First-principles data

With DFT (r2SCAN), we obtain for the N-decorated Σ13(510)/[001] STGB in bcc-Mo (at interstitial sites, 1.32 atoms nm⁻² of solute) a minimum N–Mo separation of 2.05 angstrom, a Bader charge on the nitrogen solute of -1.56 e and a GB expansion along the plane normal, referenced to the clean GB of 0.09 angstrom.